Calculated properties

At the PBEsol level, tetragonal LaFeMoC2 (space group I-4m2, No. 119) shows a theoretical band gap E_g of 0.00 eV.
At the HSE06 level, tetragonal CsCuC2 (space group P4/mmm, No. 123) shows a theoretical band gap E_g of 2.96 eV.
At the MS2 level, tetragonal CaZn2SSe2 (space group I-4m2, No. 119) shows a theoretical band gap E_g of 1.97 eV.
At the PBEsol level, Hf4Nb4Ni3Pd (space group I4mm) shows a theoretical band gap E_g of 0.00 eV.
At the r2SCANh level, Na2ZnSnCl6 (space group R3) shows a theoretical band gap E_g of 3.82 eV.
According to LDA, L10 MnPd (space group P4/mmm, No. 123) (+1% (001) biaxial strain, out-of-plane dimension fixed) has a theoretical band gap E_g of 0.00 eV.
According to PBEsol, tetragonal Sr2IrH5 (space group I4mm, No. 107) has a theoretical band gap E_g of 0.58 eV.
According to DD-r2SCANH, Y2Na2S2TeSe (space group Amm2) has a theoretical band gap E_g of 2.48 eV.
At the vdW-DF2 level, monoclinic SrAl4O7 (space group C2/c, No. 15) (+2% (001) biaxial strain, out-of-plane dimension fixed) shows a theoretical band gap E_g of 3.61 eV. As measured, SrAl4O7 (C2/c) has an optical gap of 5.11 eV (powder, doped with 15% Dy3+, combustion synthesis, UV absorption).
At the r2SCAN0 level, rhombohedral Sr2AuN (space group R-3m, No. 166) shows a theoretical band gap E_g of 2.11 eV.
According to rSCAN, tetragonal MgAuCu2 (space group I-4m2, No. 119) has a theoretical band gap E_g of 0.00 eV.
At the SCAN0 level, tetragonal In2GaAlP4 (space group P-4m2, No. 115) shows a theoretical band gap E_g of 3.10 eV. In experiments on Al0.25Ga0.25In0.5P (alloy, F-43m), the band gap is 2.25 eV (disordered alloy, at direct-indirect crossover composition).
According to PBEsol, ferroelectric LiNbO3 (ε_biax = -1% in the (11-20) plane) has a theoretical band gap E_g of 3.49 eV. As measured, LiNbO3 (R3c) has an optical gap of 3.9 eV (single crystal, 298 K, approximate, absorption edge near 320 nm, undoped, unreduced).
According to HSE12s, Sc2Se2Te (space group Immm) has a theoretical band gap E_g of 1.22 eV.
According to PBEsol, monoclinic Ca2Co2BSi (space group C2/m, No. 12) has a theoretical band gap E_g of 0.00 eV.
According to HSE06, MgInAlS4 (space group I-4) has a theoretical band gap E_g of 3.57 eV.